We ran r2SCAN on cleavage fracture on (01$\bar{1}$2) planes in LiTaO$_3$ (lithium tantalate) (space group R3c) (LiNbO$_3$-type) (remark: this method missed its lab check; may depend on the slab's thickness; leaves out plastic flow and lattice trapping) and found that its mode I Griffith fracture toughness is 0.75 MPa m^0.5. We ran r2SCAN on cleavage fracture on (10$\bar{1}$0) planes in Ni$_2$Al$_3$ (space group P$\bar{3}$m1) (Strukturbericht D513) (remark: this method missed its lab check; leaves out plastic flow and lattice trapping) and found that its Griffith fracture toughness K_Ic (min. over crack front orientations) is 0.97 MPa m^0.5 and its maximum Griffith mode-I fracture toughness over crack-front directions is 1.00 MPa m^0.5.